Simulation summary

Calculations on Al2AuPd (C2/m) with r²SCAN yield a minimum pair distance r_min around Au sites of 2.592 angstrom.
With r²SCAN, we obtain for Au3Cu (P21/m) a minimum pair distance r_min around Au sites of 2.786 angstrom.
With r²SCAN, we obtain for Au2Cu3 (C2/m) a minimum pair distance r_min around Au sites of 2.618 angstrom.
Calculations on AlAuCu2 (P21/m) with r²SCAN yield a minimum pair distance r_min around Au sites of 2.589 angstrom.
With r²SCAN, we obtain for TiAu4 (C2/m) a minimum pair distance r_min around Au sites of 2.773 angstrom.